DFT results

crystal  case  functional  absorption coefficient at 155 nm on HSE06's bands [per μm]  electronic permittivity by independent particles on HSE06's bands  Abbe number on HSE06's bands
cubic ZrOS  wavelength: 155  HSE06 with independent particles  138.93  6.31  18.7